First-principles data

Q: What does r²SCAN give for Nb<sub>2</sub>Mn<sub>3</sub>Si (niobium manganese silicide) (P6<sub>3</sub>/mmc, hexagonal)?
A: The width of the hyperbolic region is 0.00 eV and the average interband dielectric loss factor ε″ over the 800–2500 nm band is 58.

Q: What does r²SCAN give for intermetallic Ni<sub>4</sub>RhPt<sub>5</sub> (P4/mmm, tetragonal)?
A: The width of the hyperbolic region is 0.00 eV and the average interband dielectric loss factor ε″ over the 800–2500 nm band is 48.

Q: What does r²SCAN give for intermetallic ScCuZn<sub>11</sub> (C2/m, monoclinic)?
A: The width of the hyperbolic region is 0.00 eV and the average interband dielectric loss factor ε″ over the 800–2500 nm band is 42.

Task: estimate the r²SCAN result for intermetallic BaSrPd<sub>2</sub>Al<sub>4</sub> (Amm2, orthorhombic).
Answer: width of the hyperbolic region 0.00 eV and average interband dielectric loss factor ε″ over the 800–2500 nm band 32

Task: estimate the r²SCAN result for intermetallic Mg<sub>3</sub>InGa<sub>7</sub> (Cmcm, orthorhombic).
Answer: width of the hyperbolic region 0.00 eV and average interband dielectric loss factor ε″ over the 800–2500 nm band 87

Q: What does r²SCAN give for YSc3Rh (Pmmn)?
A: The width of the hyperbolic region is 0.00 eV and the average interband dielectric loss factor ε″ over the 800–2500 nm band is 29.

Q: What does r²SCAN give for intermetallic Cu<sub>2</sub>Sn<sub>3</sub> (R-3c, rhombohedral)?
A: The width of the hyperbolic region is 0.00 eV and the average interband dielectric loss factor ε″ over the 800–2500 nm band is 83.

Q: What does r²SCAN give for Mg8Ni2In3 (Cmmm)?
A: The width of the hyperbolic region is 0.00 eV and the average interband dielectric loss factor ε″ over the 800–2500 nm band is 49.

Q: What does r²SCAN give for Sr<sub>2</sub>Pd<sub>3</sub>Al<sub>4</sub>Ge (strontium palladium aluminum germanide) (P-4m2, tetragonal)?
A: The width of the hyperbolic region is 0.00 eV and the average interband dielectric loss factor ε″ over the 800–2500 nm band is 37.

Task: estimate the r²SCAN result for intermetallic NiPtZn<sub>2</sub> (I4/mmm, tetragonal).
Answer: width of the hyperbolic region 0.00 eV and average interband dielectric loss factor ε″ over the 800–2500 nm band 20

Task: estimate the r²SCAN result for intermetallic CaSc<sub>4</sub>Ni<sub>5</sub> (P4/mmm, tetragonal).
Answer: width of the hyperbolic region 0.00 eV and average interband dielectric loss factor ε″ over the 800–2500 nm band 25

Task: estimate the r²SCAN result for CaAu<sub>2</sub>Sb (calcium gold antimonide) (Pmmm, orthorhombic).
Answer: width of the hyperbolic region 0.72 eV and average interband dielectric loss factor ε″ over the 800–2500 nm band 16

Task: estimate the r²SCAN result for Sc6Cu5Si (Cmmm).
Answer: width of the hyperbolic region 0.00 eV and average interband dielectric loss factor ε″ over the 800–2500 nm band 25

Task: estimate the r²SCAN result for intermetallic NbVWMo<sub>2</sub> (P2<sub>1</sub>/m, monoclinic).
Answer: width of the hyperbolic region 0.00 eV and average interband dielectric loss factor ε″ over the 800–2500 nm band 41

Q: What does r²SCAN give for intermetallic Ca<sub>3</sub>AgIn<sub>2</sub> (Cmmm, orthorhombic)?
A: The width of the hyperbolic region is 0.00 eV and the average interband dielectric loss factor ε″ over the 800–2500 nm band is 20.

Task: estimate the r²SCAN result for intermetallic CaMgAuIn (Cmc2<sub>1</sub>, orthorhombic).
Answer: width of the hyperbolic region 0.00 eV and average interband dielectric loss factor ε″ over the 800–2500 nm band 33

Q: What does r²SCAN give for intermetallic La<sub>8</sub>PtIn<sub>2</sub> (C2/m, monoclinic)?
A: The width of the hyperbolic region is 0.00 eV and the average interband dielectric loss factor ε″ over the 800–2500 nm band is 46.

Q: What does r²SCAN give for Mg2Zn (P6222)?
A: The width of the hyperbolic region is 0.00 eV and the average interband dielectric loss factor ε″ over the 800–2500 nm band is 75.

Task: estimate the r²SCAN result for CeSi<sub>5</sub> (cerium silicide) (Immm, orthorhombic).
Answer: width of the hyperbolic region 0.00 eV and average interband dielectric loss factor ε″ over the 800–2500 nm band 51

Q: What does r²SCAN give for intermetallic Au<sub>4</sub>ZnAl<sub>2</sub> (Pbam, orthorhombic)?
A: The width of the hyperbolic region is 0.00 eV and the average interband dielectric loss factor ε″ over the 800–2500 nm band is 36.

Q: What does r²SCAN give for intermetallic ZnIn<sub>4</sub>Ga<sub>5</sub> (C2, monoclinic)?
A: The width of the hyperbolic region is 0.00 eV and the average interband dielectric loss factor ε″ over the 800–2500 nm band is 107.

Task: estimate the r²SCAN result for Y<sub>2</sub>RhIr<sub>3</sub>Ge<sub>4</sub> (yttrium rhodium iridium germanide) (P-4m2, tetragonal).
Answer: width of the hyperbolic region 0.00 eV and average interband dielectric loss factor ε″ over the 800–2500 nm band 36

Q: What does r²SCAN give for Sr3Pd4Si2 (C2/m)?
A: The width of the hyperbolic region is 0.86 eV and the average interband dielectric loss factor ε″ over the 800–2500 nm band is 25.

Q: What does r²SCAN give for Ni<sub>5</sub>Al<sub>3</sub>Si<sub>2</sub> (nickel aluminum silicide) (Cmcm, orthorhombic)?
A: The width of the hyperbolic region is 0.00 eV and the average interband dielectric loss factor ε″ over the 800–2500 nm band is 29.